In-site-doped InGaZnO4 (R3m, Sc/(Sc + In) = 6.25 at.%, N_Sc = 7.7×10²⁰ cm⁻³), Ga and Zn on separate crystal planes, periodically arranged neutral dopants, cell fixed to the undoped r2SCAN one, spin-orbit interaction omitted / r2SCAN (remark: not checked against measurements) / centroid of the Sc d resonance in the conduction band with respect to the VBM 4.99 eV / lower edge of the Sc d level in the conduction band relative to the VBM 4.80 eV / upper limit of the conduction-band Sc d level above the valence band maximum (VBM) 5.19 eV / occupancy of the Sc d level in the conduction band 0.0 % / Sc weight (Sc d level in CB) 59 %